Calculated properties

According to LDA, the (110) surface of MgGeAs2 (I-42d) (4.2 Å film) has an E<sub>vac</sub> − E<sub>VBM</sub> of 5.47 eV.